r²SCAN+D3 run on SiAsSe glass (atomic ratio Si:As:Se = 7:9:84) (remark: a learned potential made the glass) finished: formation energy = -0.040 eV/atom
r²SCAN+D3 run on GeSiSbTeS glass (atomic ratio Ge:Si:Sb:Te:S = 32:20:5:31:12) (remark: a learned potential made the glass) finished: formation energy = -0.001 eV/atom
r²SCAN run on amorphous Si82Al11Ti7 oxide (remark: a learned potential made the glass) finished: formation energy = -2.932 eV/atom
r²SCAN+D3 run on amorphous Ge33Si18Ga7Se42 (remark: a learned potential made the glass) finished: formation energy = -0.139 eV/atom
r²SCAN run on Al–Si–Y–O glass (19.8 at.% Al, 9.5 at.% Si, 8.8 at.% Y and 61.9 at.% O) (remark: a learned potential made the glass) finished: formation energy = -3.237 eV/atom
r²SCAN run on Si–Al–Ta–O glass (26.5 at.% Si, 5.8 at.% Al, 1.7 at.% Ta and 66 at.% O) (remark: a learned potential made the glass) finished: formation energy = -2.941 eV/atom
r²SCAN+D3 run on amorphous Sb23Si6Se63.9S7.1 (remark: a learned potential made the glass) finished: formation energy = -0.163 eV/atom
r²SCAN run on Si–Al–Ti–O–N glass (31.7 at.% Si, 3 at.% Al, 2.2 at.% Ti, 44.8 at.% O and 18.3 at.% N) (remark: a learned potential made the glass) finished: formation energy = -2.316 eV/atom
r²SCAN run on amorphous Si59Al41 oxynitride with 17% N (remark: a learned potential made the glass) finished: formation energy = -2.608 eV/atom
r²SCAN+D3 run on SiAsSbTeSe glass (atomic ratio Si:As:Sb:Te:Se = 16:23:12:44.1:4.9) (remark: a learned potential made the glass) finished: formation energy = 0.012 eV/atom
r²SCAN run on amorphous Si65La35 oxynitride with 8% N (remark: a learned potential made the glass) finished: formation energy = -3.053 eV/atom
r²SCAN+D3 run on GeTeS glass (atomic ratio Ge:Te:S = 38:44:18) (remark: a learned potential made the glass) finished: formation energy = -0.034 eV/atom